Simulation summary

According to r2SCAN, RbCuF4 in P21/c, monoclinic has a minimum Cu–F interatomic distance of 1.77 Å and a minimum Rb–F interatomic distance of 2.88 Å.

At the r2SCAN level, NaHoPd6O8 in Pm-3 shows a minimum Pd–O interatomic distance of 2.03 Å, a minimum Ho–O interatomic distance of 2.39 Å and a minimum Na–O interatomic distance of 2.59 Å.

According to r2SCAN, RaEu2F8 in C2/m, monoclinic has a minimum Eu–F interatomic distance of 2.30 Å and a minimum Ra–F interatomic distance of 2.80 Å.

According to r²SCAN+rVV10, CePuAs2 in P4/mmm, tetragonal has a minimum Ce–As interatomic distance of 2.99 Å and a minimum Pu–As interatomic distance of 2.99 Å.

At the r2SCAN level, Sr3Au3Sn8 in C2/m, monoclinic shows a minimum Au–Sn interatomic distance of 2.76 Å, a closest Sn–Sn contact distance of 2.96 Å and a minimum Sr–Sn interatomic distance of 3.31 Å.

According to r²SCAN+U, Ca3Ti2Si4O14 in C2/c, monoclinic has a minimum Si–O interatomic distance of 1.60 Å, a minimum Ti–O interatomic distance of 1.91 Å and a minimum Ca–O interatomic distance of 2.23 Å.

At the r²SCAN+rVV10 level, K2SrCdSb2 in Pmc21, orthorhombic shows a minimum Cd–Sb interatomic distance of 2.94 Å, a minimum Sr–Sb interatomic distance of 3.34 Å and a minimum K–Sb interatomic distance of 3.36 Å.

At the r2SCAN level, ordered YTe0.2S0.8 in C2/m, monoclinic shows a minimum Y–S interatomic distance of 2.71 Å and a minimum Y–Te interatomic distance of 3.01 Å.